DFT results

At the r2SCAN+U level, the (021) CoPdPt2O6 surface (Cmmm) (top layer 2 O, then O) shows a moment within spheres of topmost atoms (Co) of 2.62 μB.
According to r2SCAN, the (010) surface of Ca2InRhO6 (P21/c) (ending in O over O) has a moment within spheres of topmost atoms (Rh) of 0.88 μB.
At the r2SCAN level, the (110) Mn2VGe surface (Fm-3m) (top layer Mn2VGe, then Mn2VGe) shows a moment within spheres of topmost atoms (Mn) of 3.82 μB and a moment within spheres of topmost atoms (V) of 2.20 μB.
At the r2SCAN+U level, the (110) monoclinic nickel tungstate surface (top layer O, then O) shows a moment within spheres of topmost atoms (Ni) of 1.64 μB.
According to r2SCAN+U, the (010) facet of marokite (CaMn2O4) (top layer half a plane of O, then O) has a moment within spheres of topmost atoms (Mn) of 3.06 μB.
At the r2SCAN+U level, the (11-20) potassium nickel trichloride surface (P63cm) (top layer KCl, then 2 Cl) shows a moment within spheres of topmost atoms (Ni) of 1.67 μB.
At the r2SCAN level, the (101) surface of NaGdO2 (I41/amd) (ending in Na over O) shows a moment within spheres of topmost atoms (Gd) of 6.79 μB.
According to r2SCAN, the (100) Yb2MgSi2 surface (P4/mbm) (top layer half a plane of Mg, then Si) has a moment within spheres of topmost atoms (Yb) of 0.23 μB.